First-principles data

orthorhombic CrOF in Pmmn by r²SCAN => μ_0M (r2SCAN) 0.00 T
monoclinic MoW4O12(10-1) slab in C2/m by r²SCAN => vacuum work function 5.15 eV